Compound, Space group, Functional, Remark, Enthalpy of mixing ΔH_mix from the C2/m end members Hf5NbC6 and Al5NbC6 [meV/atom]
HfAl4NbC6, #12, optB88-vdW, doubtful: it includes the strain energy of another functional's geometry, 76.99